Computed values

1. sodium hydroselenide (space group Cc): PET-OMAD-S (machine-learned potential) formation energy from the elements -0.6 eV per atom [experimental value: NaHSe (II, R-3m): formation enthalpy = -0.402 eV/atom]
2. MgZr2Pt9 (space group P4/mmm): EAM (force field) atomic volume 17 Å3/atom
3. Ta₆Al₇ (space group R3̄m): PET-OMat-S (machine-learned potential) G_Hill 85.16 GPa, E_VRH 215.6 GPa, elastic stiffness constant C11 280.6 GPa, elastic stiffness constant C12 90.58 GPa, elastic stiffness constant C13 86.67 GPa, elastic stiffness constant C33 290.8 GPa
4. Be₄FeGe (space group F4̄3m), cell parameters taken from Be₄FeSi: DFT (r2SCAN) polycrystalline longitudinal elastic wave velocity vl 8.472 km s⁻¹, transverse wave speed cT in a polycrystalline solid 5.054 km s⁻¹, ΘD (elastic) 826.6 K